DFT results

When BiNOTh2 in I-4m2, tetragonal is calculated with MACE-MPA-0 (machine-learned potential), the G_Hill is 45.13 GPa, the Young's modulus (Voigt–Reuss–Hill average) is 116.3 GPa, the elastic modulus C11 is 172.2 GPa, the elastic modulus C12 is 68.31 GPa, the elastic modulus C13 is 48.23 GPa and the elastic modulus C33 is 153.7 GPa. We ran PET-OMat-S (machine-learned potential) on ordered AlP0.25As0.75 in P3m1, trigonal and found that its G_Hill is 41.31 GPa, its Young's modulus (Voigt–Reuss–Hill average) is 103.2 GPa, its elastic modulus C11 is 128.3 GPa, its elastic modulus C12 is 44.85 GPa, its elastic modulus C13 is 31.21 GPa and its elastic modulus C33 is 145.2 GPa.